Simulation summary

YScIrZn(110) surface [F4̄3m, cubic], film thickness 9.5 Å / r2SCAN / density of states within about 0.2 eV of the Fermi level 0.769 states/eV per atom
CaLaRh4In2 [P-6m2], (11-20) surface, 6.8 Å film / optB88-vdW / density of states within about 0.2 eV of the Fermi level 0.963 states/eV per atom
LaIrAl2 [Cmcm] / PBEsol / density of states within about 0.2 eV of the Fermi level 0.605 states/eV per atom
SrMgAgAl₂ [Imm2, orthorhombic] / HSE12s / density of states within about 0.2 eV of the Fermi level 0.435 states/eV per atom
Sc5Ru4Ga [P4/mmm], (101) surface, 9.4 Å film / r2SCAN+rVV10 / density of states within about 0.2 eV of the Fermi level 0.706 states/eV per atom
Ni₈Cu [I4/mmm, tetragonal] / PBEsol / density of states within about 0.2 eV of the Fermi level 1.713 states/eV per atom / spin polarisation near the Fermi level -78.78 % / shear modulus (Hill average) 98.49 GPa / Young's modulus (Hill average) 257.6 GPa / elastic constant C11 383.2 GPa / elastic constant C12 103.3 GPa
Pd₂ZnIn(110) surface [Fm3̄m, cubic], film thickness 6.7 Å / r2SCAN+D3(BJ) / density of states within about 0.2 eV of the Fermi level 0.382 states/eV per atom
Ca₂LaZn₂Ga₂(112̄0) surface [R3̄m, rhombohedral], film thickness 4.4 Å / PBEsol / density of states within about 0.2 eV of the Fermi level 0.770 states/eV per atom
Pd6AuSb2 [C2/m], (010) surface, 6.2 Å film / PBEsol / density of states within about 0.2 eV of the Fermi level 0.591 states/eV per atom
PtPdZn₄, (100) thin film, thickness ≈ 8 Å, indices referred to the ordered cell / rVV10 / density of states within about 0.2 eV of the Fermi level 0.317 states/eV per atom
Sc4PdZnGa2 [R-3m], (11-20) surface, 9.3 Å film / PBEsol / density of states within about 0.2 eV of the Fermi level 0.875 states/eV per atom
CaScCu₂Ge₂(112̄0) surface [P3̄m1, trigonal], film thickness 8.4 Å / r2SCAN / density of states within about 0.2 eV of the Fermi level 0.432 states/eV per atom
TiMoN [I41md], (110) surface, 5.9 Å film / r2SCAN / density of states within about 0.2 eV of the Fermi level 0.872 states/eV per atom
Nb₃IrPt₂(101) surface [P4/mmm, tetragonal], film thickness 10.9 Å / r2SCAN+SOC / density of states within about 0.2 eV of the Fermi level 0.860 states/eV per atom
Pd6Sb2P [P-62m], (10-10) surface, 12.0 Å film / PBEsol / density of states within about 0.2 eV of the Fermi level 0.462 states/eV per atom
NbMoCo4 [P-3m1], (10-10) surface, 4.0 Å film / HSEsol / density of states within about 0.2 eV of the Fermi level 0.396 states/eV per atom / spin polarisation near the Fermi level 23.24 %
LaRhAl₂, (001) thin film, thickness ≈ 11 Å, indices referred to the ordered cell / HSE06 / density of states within about 0.2 eV of the Fermi level 0.500 states/eV per atom
TiCoSi₄(112̄0) surface [R3̄m, rhombohedral], film thickness 7.2 Å / HSE06 / density of states within about 0.2 eV of the Fermi level 0.390 states/eV per atom
Ni₂AgIn₂ [P3m1, trigonal] / PBEsol / density of states within about 0.2 eV of the Fermi level 0.572 states/eV per atom / shear modulus (Hill average) 37.63 GPa / Young's modulus (Hill average) 101.9 GPa / elastic constant C11 170.1 GPa / elastic constant C12 105.3 GPa / elastic constant C13 70.97 GPa
Ti4GaS8 [F-43m], (001) surface, 4.9 Å film / PBEsol / density of states within about 0.2 eV of the Fermi level 0.801 states/eV per atom
WRuNi2 [I-4m2], (100) surface, 3.7 Å film / HSE06 / density of states within about 0.2 eV of the Fermi level 0.830 states/eV per atom
NiSnSb(0001) surface [R3̄m, rhombohedral], film thickness 14.1 Å / r2SCAN / density of states within about 0.2 eV of the Fermi level 0.540 states/eV per atom
TaW2MoP4 [P-6m2], (11-20) surface, 4.8 Å film / HISS / density of states within about 0.2 eV of the Fermi level 0.240 states/eV per atom
Ag₃Cu(100) surface [P4/nmm, tetragonal], film thickness 8.5 Å / r2SCAN+SOC / density of states within about 0.2 eV of the Fermi level 0.349 states/eV per atom